Calculated properties

Compound, Case, Method, Remark, Result
F migration toward the Si/Ti-terminated (0001) face of Ti5Si3 from just beneath it, "2.1 F/nm², most stable site at 2.15–4.3 Å depth → most stable site at depth ≤ 2.15 Å", RPBE + harmonic transition-state theory on rescaled rev-vdW-DF2 geometries and vibrations, not checked against measurements, log10 of the rate constant in s⁻¹ (200 °C) -6.2; log10 of the rate constant in s⁻¹ (300 °C) -2.9; log10 of the rate constant in s⁻¹ (400 °C) -0.6
amorphous La2O3 network, "reaction La-O + H2 → La-H + H-O of one molecule with one La-O bond, one 2.44 Å bond, chosen for its low-lying saddle point, between the attacked La (bonded to 6 O) and the leaving O (bonded to 4 La, at 90°, 119° and 137° to the bond)", transition-state theory on r2SCAN+rVV10, not checked against measurements; a learned potential made the glass; the search is unsure in glasses with a metal; the attacked bond doesn't fully break; no tunnelling or back reaction, "log10 of the rate constant in s⁻¹ (once the molecule is beside the bond, 400 °C) 12.6; log10 of the rate per bond in s⁻¹ (in equilibrium with the gas at 1 bar, 400 °C) 5.4; log10 of the rate constant in s⁻¹ (once the molecule is beside the bond, 900 °C) 12.6; log10 of the rate per bond in s⁻¹ (in equilibrium with the gas at 1 bar, 900 °C) 6.0"